DFT results

When CsScTe2O8 (space group P-3m1) is calculated with GAM (remark: doubtful), the orientationally averaged effective hole mass (harmonic average) is 3.468 m_e.
We ran HSE06 hybrid DFT on CrLi2Br4 (space group C2/m) (+1.6% (010) biaxial strain) and found that its orientationally averaged effective hole mass (harmonic average) is 2.709 m_e, its highest spin moment of any atom is 3.742 μ_B, its strain energy is 1.087 meV per atom and its average in-plane stress (σxx + σyy)/2 (tensile > 0) is 0.460 GPa.